[PBEsol] Ru in P6_3/mmc, randomly distributed substitutional Zn on Ru sites, 12.0 for every 100 atomic sites of the perfect crystal: typical d_NN(Zn–Zn) = 2.66 Å, typical d_NN(Zn→Ru) = 2.63 Å, typical d_NN(Ru–Ru) = 2.60 Å